Calculated properties

1. Hf2Co (I4/mcm): r²SCAN magnetic moment 0.0 μB per atom
2. Hf2Co17 (R-3m): r²SCAN magnetic moment 1.4 μB per atom
3. CaNi2Ga3 (Cmcm): r²SCAN magnetic moment 0.0 μB per atom
4. CaZn2N2 (P-3m1): r2SCANh magnetic moment 0.0 μB per atom
5. L12 Co3Pt: r²SCAN magnetic moment 1.6 μB per atom
6. Fe4CoGa intermetallic (No. 123): r²SCAN magnetic moment 2.0 μB per atom
7. titanium telluride (Ti5Te8) (No. 12): r²SCAN magnetic moment 0.0 μB per atom
8. cubic K2TeCl6 (Fm-3m): r2SCAN+rVV10 magnetic moment 0.0 μB per atom
9. FeC6N2H6S2Cl2 (No. 15): r2SCAN+rVV10 magnetic moment 0.0 μB per atom
10. rutile MgF2 (P42/mnm): r²SCAN magnetic moment 0.0 μB per atom
11. FeB4 (Pnnm): r²SCAN (remark: the magnetic order is undecided) magnetic moment 0.0 μB per atom
12. Zr3RuO (Cmcm): r²SCAN magnetic moment 0.0 μB per atom
13. Ca2CoRu3B4 (P-4m2): r²SCAN magnetic moment 0.0 μB per atom
14. Nb5As4 (I4/m): r²SCAN magnetic moment 0.0 μB per atom
15. Pd2Au5 intermetallic (No. 15): r²SCAN magnetic moment 0.0 μB per atom
16. calcium gallium nitride (Ca3GaN) (No. 221): r²SCAN magnetic moment 0.0 μB per atom
17. crednerite (CuMnO2): r2SCAN+U+rVV10 magnetic moment 0.0 μB per atom
18. Hf3TiC4 (Pm-3m): r²SCAN magnetic moment 0.0 μB per atom
19. scandium copper oxide (Sc3CuO) (No. 63): r²SCAN magnetic moment 0.0 μB per atom
20. manganese palladium hydride (MnPd5H4) (No. 65): r²SCAN magnetic moment 0.0 μB per atom
21. thallium copper sulfide (TlCu4S3) (No. 123): r²SCAN magnetic moment 0.0 μB per atom
22. scandium tantalum hydride (Sc3TaH8) (No. 139): r²SCAN magnetic moment 0.0 μB per atom
23. MgB9N (No. 166): r²SCAN magnetic moment 0.0 μB per atom
24. MgGaAlTe4 (I-4): r²SCAN magnetic moment 0.0 μB per atom